DFT results

According to r2SCAN, an ordered W0.5Mo0.5C(11-20) slab [P-6m2] (4.3 Å film) has a surface energy of 3.8 J m⁻².
At the PW91 level, CoCu [P-6m2] (remark: doubtful: it includes the strain energy of another functional's geometry) shows a heat of formation of 0.2 eV atom⁻¹.
At the r2SCAN level, a neutral native oxygen interstitial (O_i) in ordered Hf0.5Ti0.5O2 [Pmc2_1] (24-atom cell) shows a theoretical widest gap in the density of states around E_F of 3.268 eV and a theoretical energy gap between occupied and unoccupied states of 3.268 eV. Measurements on Hf0.5Ti0.5O2 (orthorhombic, Pbcn) find an optical gap of 3.42 eV (film, annealed, indirect allowed transition, XPS Hf:Ti 0.38:0.62, optical absorption).
According to LDA, a neutral As vacancy (next to 3 Ga and 1 In) in InGaPAs [Cm] (36-atom cell) has a theoretical widest gap in the density of states around E_F of 0.292 eV and a theoretical energy gap between occupied and unoccupied states of 0.000 eV.